Sc₆Ru₅Co (Immm) was studied in r²SCAN+rVV10, where its mean density of states in a window of roughly ±0.4 eV centred on E_F equals 0.769 states/eV per atom.
TaGe₂ (P6₂22) was studied in WC, where its mean density of states in a window of roughly ±0.4 eV centred on E_F equals 0.327 states/eV per atom.
Ga on the Sn site (site 4 of 4) in Pd₃Au₄AgSn₈ (P3̄m1) (1/24 substitution) was studied in DFT (r2SCAN), where its mean density of states in a window of roughly ±0.4 eV centred on E_F equals 0.355 states/eV per atom.
Ta₂CrCo (P4/mmm) was studied in DFT-PBEsol, where its mean density of states in a window of roughly ±0.4 eV centred on E_F equals 0.912 states/eV per atom.
Within AM05, Ag on the Pd site in Pd₂AuZn₃ (P4/mmm) (12.5% Ag substitution) is found to have a mean density of states in a window of roughly ±0.4 eV centred on E_F of 0.320 states/eV per atom.
Within HSE12s, the neutral Ar interstitial in Ti₈PdSi₂Sb₄ (C2) (30-site supercell) is found to have a mean density of states in a window of roughly ±0.4 eV centred on E_F of 0.563 states/eV per atom.
Within DFT (r2SCAN), Cu₂InSb (Pmc2₁) (remark: doubtful: it relaxed to a cell whose proportions differ from the given one's by over 8%) is found to have a mean density of states in a window of roughly ±0.4 eV centred on E_F of 0.313 states/eV per atom, a Hill-averaged shear modulus G_H of 15.37 GPa, a VRH Young's modulus of 42.57 GPa, a maximum zone-centre vibrational frequency of the computational cell of 210.8 cm⁻¹, a Poisson's ratio from the Hill-averaged bulk and shear moduli of 0.385 and an aggregate compressional wave velocity V_P of 3.229 km/s.
Within rVV10, Y on the Zr site in ZrTe₂ (P6₃mc) (12.5% Y substitution) is found to have a mean density of states in a window of roughly ±0.4 eV centred on E_F of 0.296 states/eV per atom.
awaruite (Ni₃Fe) was studied in vdW-DF-cx, where its mean density of states in a window of roughly ±0.4 eV centred on E_F equals 0.872 states/eV per atom, its spin polarization ratio near the Fermi energy equals -58.60 % and its highest spin moment of any atom equals 2.796 μ_B. When it is measured, the ordered moment is 3.1 μB (single crystal, for Fe, 300 K, atomically ordered, neutron scattering).
Within hybrid DFT (HSE06), a neutral Cu vacancy in Ba4Mg2RhCu (P-6m2) (32-atom cell) is found to have a mean density of states in a window of roughly ±0.4 eV centred on E_F of 0.726 states/eV per atom.
Within DFT (r2SCAN), neutral Cu on the Al site (next to 10 Al and 2 Cu) in CuAl₇ (Fm3̄m) (64-site supercell) is found to have a mean density of states in a window of roughly ±0.4 eV centred on E_F of 0.358 states/eV per atom.
Within hybrid DFT (HSE06), Co on the Fe site in V₆FeIr (Pm3̄) (1/4 substitution) is found to have a mean density of states in a window of roughly ±0.4 eV centred on E_F of 0.447 states/eV per atom.
Within GFN1-xTB (tight binding), Pt substituting for Nb in 1T-NbS2 (P-3m1) (1 in 9) is found to have a mean density of states in a window of roughly ±0.4 eV centred on E_F of 0.928 states/eV per atom.
SrAu₃Sn₃ (Pmmn) was studied in DFT-PBEsol, where its mean density of states in a window of roughly ±0.4 eV centred on E_F equals 0.328 states/eV per atom.
Within DFT (r2SCAN), Au on the Al site in γ′-Cu₃Al (1/8 substitution) is found to have a mean density of states in a window of roughly ±0.4 eV centred on E_F of 0.293 states/eV per atom.
Zn on the Ni site in Ni₄Si (I4/m) (25% Zn substitution) was studied in hybrid DFT (HSE06), where its mean density of states in a window of roughly ±0.4 eV centred on E_F equals 0.290 states/eV per atom.
Within MVS, neutral Rh on the Ni site in TaRhNi₄ (F4̄3m) (24-site supercell) is found to have a mean density of states in a window of roughly ±0.4 eV centred on E_F of 1.080 states/eV per atom.
Zr₃NbS₈ (R3̄m) was studied in HISS, where its mean density of states in a window of roughly ±0.4 eV centred on E_F equals 0.305 states/eV per atom.
Within DFT (LDA), Sr3Pd6Bi2Sb (P-3m1) is found to have a mean density of states in a window of roughly ±0.4 eV centred on E_F of 0.342 states/eV per atom.
Within DFT-PBEsol, Hf₃Co₂Li₃ (P6̄2m) is found to have a mean density of states in a window of roughly ±0.4 eV centred on E_F of 0.735 states/eV per atom.
Cl substituting for O (next to 2 Ru) in Ba3ZrRu2O9 (P63/mmc) (1 in 18) was studied in DFT (r2SCAN), where its mean density of states in a window of roughly ±0.4 eV centred on E_F equals 0.424 states/eV per atom.
Ir2Cu3Al5 (C2/m) was studied in DFT (r2SCAN), where its mean density of states in a window of roughly ±0.4 eV centred on E_F equals 0.290 states/eV per atom.
Within TPSS, Cd on the Cr site (4-fold site) in Cr₂₃C₆ (Fm3̄m) (1/23 substitution) is found to have a mean density of states in a window of roughly ±0.4 eV centred on E_F of 0.885 states/eV per atom.
Within SCAN, Mg₆IrZn (I4/mmm) is found to have a mean density of states in a window of roughly ±0.4 eV centred on E_F of 0.314 states/eV per atom.